CuAu-ordered InAlAs2(112) slab (P-4m2) / r2SCAN+rVV10 / ionization potential: 5.42 eV
Nb3VNi2 (Fmm2) / r2SCAN / bulk modulus: 187 GPa
α-SeO2 / r2SCAN+rVV10 / net magnetic moment: 0.00 μB per atom
CsScP2Se6(0001) slab (P312) / r2SCAN / surface energy: 0.15 J/m²
SiB4CP4 (R3m), temperature: 300 / Boltzmann equation in PET-MAD, on a structure that the potential relaxed and DFT didn't / mean lattice thermal conductivity at 300 K by the Boltzmann equation in a learned potential: 349.24 W/(m K) / lattice thermal conductivity in its best direction at 300 K by the Boltzmann equation in a learned potential: 371.32 W/(m K) / lattice thermal conductivity in its worst direction at 300 K by the Boltzmann equation in a learned potential: 305.08 W/(m K) / ratio of the best direction's lattice thermal conductivity to the worst's at 300 K by the Boltzmann equation in a learned potential: 1.22 / mean lattice thermal conductivity with one isotope of each element at 300 K by the Boltzmann equation in a learned potential: 377.04 W/(m K) / mean width of the phonons, as a share of their frequency, at 300 K by the Boltzmann equation in a learned potential: 0.18 %
Ag3PSe4 (R3), no spin / r2SCAN+rVV10 / density: 5.74 g/cm³ / cohesive energy: 3.06 eV/atom
CuGeO3 (Pnma) / r2SCAN+U / shear modulus: 51 GPa / Young's modulus: 137 GPa
tetragonal perovskite TiSnO3 / a fit to the RPA's screening (on r2SCAN's bands) / inverse range of the screening: 1.37 Å⁻¹
MgZrNi4 (F-43m) / r2SCAN, from the optical spectrum / plasma energy of the free electrons: 2.81 eV
Y4Ni3Zn (Pmm2) / isotropic Eliashberg theory in r2SCAN / superconducting temperature by isotropic Eliashberg theory in r2SCAN, with any correction for spin-orbit coupling: 0.4 K
Cs2PbSi (I41/a) / r2SCAN / calculated least direct gap: 1.06 eV
Mn3Fe4Co8Ge (Pm-3m) / r2SCAN / density: 8.39 g/cm³ / energy above competing phases: 28 meV/atom / cohesive energy: 4.59 eV/atom / states at Fermi level: 0.21 per eV per atom
HgGe2O5 (Pbam) / HSE06 / calculated band gap: 2.39 eV
LiSc3C (Pm-3m), (100) surface / r2SCAN / surface energy: 1.01 J/m²
Ca7Sn2Bi2 (R-3m) / r2SCAN / density: 3.97 g/cm³ / energy above competing phases: 22 meV/atom / cohesive energy: 3.21 eV/atom
Cu2HgSnTe3S (Cm) / r2SCAN+rVV10 / density: 6.53 g/cm³ / energy above competing phases: 35 meV/atom / cohesive energy: 3.08 eV/atom / states at Fermi level: 0.02 per eV per atom
TiBeGe (P63/mmc) / r2SCAN / resistivity at 300 K: 18.1 μΩ cm
PaSn4 (I4/m), (231) surface / PBEsol / work function: 4.08 eV
Ag2CdSiSeS3 (Cm) / HSE06 / calculated band gap: 1.84 eV
LiGaSb2 (Pca21), (001) surface / r2SCAN+rVV10 / surface energy: 0.34 J/m²
Ag5Mn4Ga5CrTe15 (Cm) / HSE06 / formation energy: -0.45 eV per atom
NaGaSb2 (P-421m) / r2SCAN+rVV10 / density: 4.33 g/cm³ / cohesive energy: 2.70 eV/atom
BaPd3Ti4O12 (I23) / HSE06 / calculated least direct gap: 2.02 eV / calculated band gap with spin-orbit coupling: 1.97 eV
rhombohedral CsPbF3 / r2SCAN+rVV10 / shear modulus: 7 GPa / Young's modulus: 20 GPa